rev-vdW-DF2 run on the reaction SiH3N(C(CH3)(NCH(CH3)2))(CH(CH3)2)* → iPr-amd* + SiH3* on Ni/Si-terminated NiSi(010) (axes b < a < c), iPr-amd: N,N'-diisopropylacetamidinate (remark: the surface itself rearranges; the barrier may be too low, as DFT didn't follow the whole path) finished: TS N···Si distance (bond cleavage) = 2.51 Å, magnitude of the TS imaginary frequency with the slab atoms held fixed = 109 cm^-1, net atomic Bader charges summed over the adsorbate in the transition state = -0.55 e, zero-point energy correction to the forward activation energy = -0.07 eV